Computed values

formula & symmetry & system & experimental value & functional & remark & result \\
\hline
free-standing (211) slab of antipolar orthorhombic (Pbca) HfO2 with 5 cation layers & - & indexed on a 10.0 × 5.2 × 5.0 Å cell, at +1.5% biaxial strain, bare & - & one-shot HSE06 on r²SCAN+rVV10 orbitals and geometries & not checked against measurements & surface energy γ (mean of both faces, relative to the equally strained crystal) 1.31 J/m^2; energy with respect to strain-free monoclinic bulk (P21/c) 451.8 meV per cation; energy of the corresponding bulk at the same strain with respect to unstrained monoclinic (P21/c) bulk 73.7 meV per cation \\
vacuum-separated ZrO2 (010) slab containing 6 cation planes and constructed from the non-centrosymmetric orthorhombic structure (space group Pca2_1) & - & polar axis c, at +3% biaxial strain, bare & - & one-shot HSE06 on r²SCAN+rVV10 orbitals and geometries & not checked against measurements; it may have no barrier to the lower form; only metastable & surface energy γ (mean of both faces, relative to the equally strained crystal) 1.62 J/m^2; energy with respect to strain-free monoclinic bulk (P21/c) 609.1 meV per cation \\
(10-10)-cut slab of B4 (wurtzite, P63mc) AlN with 6 cationic layers and vacuum on both sides & - & 2×1 cell, with 2 H2O taken up on each face per 31 Å² cell & - & one-shot HSE06 on r²SCAN+rVV10 orbitals and geometries & the same calculation in r2SCAN+rVV10 missed its lab check & surface energy γ (mean of both faces, relative to the crystal and free H2O at 0 K) -0.85 J/m^2; total-energy change on adsorption per H2O added to the pristine slab (negative if stabilizing) -3.097 eV \\
unsupported (001) thin film of brookite-phase TiO2 with 4 cation layers & - & indexed on a 9.2 × 5.4 × 5.1 Å cell, bare & - & PBEsol on r²SCAN+rVV10 geometries & not checked against measurements & surface energy γ (mean of both faces) 1.07 J/m^2; magnitude of the vacuum-level offset between the two faces 0.00 eV \\
freestanding Hf0.5Zr0.5O2 membrane with (-101) faces and 8 cation layers, derived from the monoclinic P21/c polymorph & - & Hf and Zr in alternate planes, with 2 H2O taken up on each face per 35 Å² cell & - & one-shot HSE06 on r²SCAN+rVV10 orbitals and geometries & the same calculation in r2SCAN+rVV10 missed its lab check & surface energy γ (mean of both faces, relative to the crystal and free H2O at 0 K) 0.13 J/m^2; total-energy change on adsorption per H2O added to the pristine slab (negative if stabilizing) -1.409 eV \\
CoSi & P213, cubic & (301)-oriented surface, outer planes as cut: Si/Si/Co/Co at depths of 0.0/0.1/0.4/0.6 Å & - & rev-vdW-DF2 & not checked against measurements & surface energy γ 2.61 J/m^2 \\
free-standing (0001) film of 8 cation layers cut from layered hexagonal (P63/mmc) GaN & - & indexed on a 3.3 × 3.3 × 4.7 Å cell, bare & - & PBEsol on r²SCAN+rVV10 geometries & not checked against measurements & surface energy γ (mean of both faces) 0.40 J/m^2; E_rel (ref. bulk WZ, P63mc) 529.8 meV per cation; energy of the crystal that it was cut from relative to the bulk wurtzite (P63mc) phase 470.8 meV per cation; magnitude of the vacuum-level offset between the two faces 0.00 eV \\
HfSi & Pnma & (101) surface, outer planes as cut: Si/Hf/Hf/Hf at depths of 0.0/0.1/1.1/1.5 Å, axes: 6.9 × 3.8 × 5.2 Å & - & optB88-vdW//rev-vdW-DF2 & not checked against measurements & surface energy γ (at mid-range chemical potentials) 2.62 J/m^2 \\
Al & Fm-3m, cubic & (401)-oriented surface, unreconstructed, vicinal to (100) & Al (Fm-3m): mean surface energy = 1.14 J/m² (at 23-32% of melting temperature, possibly oxidized surface, void annealing) & LDA on rescaled PBEsol geometries & not checked against measurements & surface energy γ 1.18 J/m^2 \\
Ag & Fm-3m, cubic & (775)-oriented surface, unreconstructed, vicinal to (111) & Ag (Fm-3m): mean surface energy = 1.14 J/m² (crystal-vapour) & RPBE on rescaled PBEsol geometries & not checked against measurements & surface energy γ 0.60 J/m^2 \\
PtAl2 & Fm-3m, cubic & (111)-oriented surface, outer planes as cut: Al/Pt/Al/Al at depths of 0.0/0.9/1.7/3.4 Å & - & rev-vdW-DF2 & not checked against measurements & surface energy γ 1.31 J/m^2 \\
MoSi2 & I4/mmm, tetragonal & (001)-oriented surface, outer planes as cut: Mo/Si/Si/Mo at depths of 0.0/1.3/2.6/3.9 Å, axes: 3.2 × 3.2 × 7.9 Å & - & r²SCAN+rVV10//rev-vdW-DF2 & not checked against measurements & surface energy γ (at mid-range chemical potentials) 4.62 J/m^2 \\
Ti5Si3 & P63/mcm, hexagonal & (10-11)-oriented surface, outer planes as cut: Si/Ti/TiSi/Ti at depths of 0.0/0.1/0.4/0.8 Å & - & RPBE//rev-vdW-DF2 & not checked against measurements & surface energy γ (at mid-range chemical potentials) 2.10 J/m^2 \\